Computed values

CH2CHCH2-covered Si-terminated MnP-type RhSi(011) (cell setting b < a < c), 1.58 nm² of surface per periodic cell / rev-vdW-DF2 (remark: not checked against measurements; lies above a mixture of thinner and denser layers in rev-vdW-DF2) / E_form per adsorbate (mean, 6.9 nm⁻², reference states CH4(g), H2(g)) 2.98 eV
an adlayer of TaCp on N-terminated ε-TaN(10-11), 1.96 nm² cell / RPBE//rev-vdW-DF2 (remark: not checked against measurements) / E_form per adsorbate (mean, 0.5 nm⁻², reference states Ta(s), CH4(g), H2(g)) 5.38 eV / E_form per adsorbate (mean, 1.0 nm⁻², reference states Ta(s), CH4(g), H2(g)) 5.39 eV / E_form per adsorbate (mean, 1.5 nm⁻², reference states Ta(s), CH4(g), H2(g)) 5.45 eV / E_form per adsorbate (mean, 2.0 nm⁻², reference states Ta(s), CH4(g), H2(g)) 5.47 eV / E_form per adsorbate (mean, 2.6 nm⁻², reference states Ta(s), CH4(g), H2(g)) 5.59 eV / E_form per adsorbate (mean, 3.1 nm⁻², reference states Ta(s), CH4(g), H2(g)) 5.67 eV
an adlayer of OH on Si-terminated TiSi(210) (axes b < c < a), 0.97 nm² cell / r2SCAN+rVV10//rev-vdW-DF2 (remark: not checked against measurements; at best metastable in rev-vdW-DF2) / E_form per adsorbate (mean, 8.2 nm⁻², reference states H2O(g), H2(g)) -0.98 eV / E_form per adsorbate (mean, 10.3 nm⁻², reference states H2O(g), H2(g)) -0.96 eV
an adlayer of atomic O on Si-terminated IrSi(011) (axes b < a < c), 1.57 nm² cell / optB88-vdW//rev-vdW-DF2 (remark: not checked against measurements; the surface itself rearranges; lies above a mixture of thinner and denser layers in rev-vdW-DF2) / adsorbate formation energy averaged over the layer, 5.1 nm⁻², with the chemical potential set by O2(g) -2.52 eV
Si adlayer on the Mo(321) surface, 1.11 nm² of surface per periodic cell / r2SCAN+rVV10//rev-vdW-DF2 / E_form per adsorbate (mean, 0.9 nm⁻², reference states SiH4(g), H2(g)) -1.89 eV / E_form per adsorbate (mean, 2.7 nm⁻², reference states SiH4(g), H2(g)) -1.89 eV / E_form per adsorbate (mean, 5.4 nm⁻², reference states SiH4(g), H2(g)) -1.85 eV / E_form per adsorbate (mean, 6.3 nm⁻², reference states SiH4(g), H2(g)) -1.69 eV / E_form per adsorbate (mean, 8.1 nm⁻², reference states SiH4(g), H2(g)) -1.49 eV / E_form per adsorbate (mean, 10.8 nm⁻², reference states SiH4(g), H2(g)) -1.29 eV
NH2-covered Hf/N-terminated HfN(100), 1.03 nm² of surface per periodic cell / rev-vdW-DF2 (remark: not checked against measurements; the surface itself rearranges; the program warned about an electronic state) / E_form per adsorbate (mean, 12.7 nm⁻², reference states NH3(g), H2(g)) -0.89 eV / E_form per adsorbate (mean, 13.6 nm⁻², reference states NH3(g), H2(g)) -0.71 eV / E_form per adsorbate (mean, 14.6 nm⁻², reference states NH3(g), H2(g)) -0.51 eV
adsorbed layer of Br atoms on Si-terminated Mo5Si3(110), 1.01 nm² of surface per periodic cell / r2SCAN+rVV10//rev-vdW-DF2 (remark: not checked against measurements; the surface itself rearranges) / adsorbate formation energy averaged over the layer, 9.9 nm⁻², with the chemical potential set by Br2(g) -1.38 eV
layer of CHC adsorbates on the mixed Sc–Si termination of ScSi(010) (axis convention c < a < b), 1.16 nm² of surface per periodic cell / r2SCAN+rVV10//rev-vdW-DF2 (remark: not checked against measurements; the surface itself rearranges) / E_form per adsorbate (mean, 7.7 nm⁻², reference states CH4(g), H2(g)) 3.77 eV
adsorbed layer of Br atoms on Al-terminated Al3Ta(110), 1.4 nm² of surface per periodic cell / rev-vdW-DF2 (remark: not checked against measurements; the surface itself rearranges; at best metastable in rev-vdW-DF2; may be far too high, as forms that rebuild the surface were set aside) / adsorbate formation energy averaged over the layer, 9.3 nm⁻², with the chemical potential set by Br2(g) -1.74 eV
an adlayer of atomic F on Si-terminated PtSi(011) (axes b < a < c), 1.58 nm² cell / r2SCAN+rVV10//rev-vdW-DF2 (remark: not checked against measurements) / adsorbate formation energy averaged over the layer, 0.6 nm⁻², with the chemical potential set by F2(g) -4.85 eV / adsorbate formation energy averaged over the layer, 2.5 nm⁻², with the chemical potential set by F2(g) -4.86 eV / adsorbate formation energy averaged over the layer, 5.1 nm⁻², with the chemical potential set by F2(g) -4.87 eV
an adlayer of NH2 on Co/Si-terminated CoSi2(110), 1.21 nm² cell / optB88-vdW//rev-vdW-DF2 (remark: not checked against measurements; the surface itself rearranges; at best metastable in rev-vdW-DF2; a forced packing, past saturation) / E_form per adsorbate (mean, 14.8 nm⁻², reference states NH3(g), H2(g)) -0.01 eV
adlayer of CuCp on Al-terminated θ-CuAl2(001), 1.83 nm² of surface per periodic cell / RPBE//rev-vdW-DF2 (remark: not checked against measurements) / E_form per adsorbate (mean, 0.5 nm⁻², reference states Cu(s), CH4(g), H2(g)) 6.24 eV / E_form per adsorbate (mean, 1.6 nm⁻², reference states Cu(s), CH4(g), H2(g)) 6.58 eV / E_form per adsorbate (mean, 2.7 nm⁻², reference states Cu(s), CH4(g), H2(g)) 6.33 eV / E_form per adsorbate (mean, 3.3 nm⁻², reference states Cu(s), CH4(g), H2(g)) 6.75 eV